{"formula": "amorphous InGaZnO4 with a low mass density of 5.24 g cm⁻³", "case": "O atom (bonded to 2 Ga and 2 Zn at 1.86 to 2.27 Å), undefected host, quenched structure no. 7", "xc": "DFT (r2SCAN)", "remark": "such values missed their lab check; a learned potential made the glass", "¹⁷O quadrupole coupling constant (C_Q) [MHz]": 3.12, "quadrupolar asymmetry parameter ηQ": 0.57}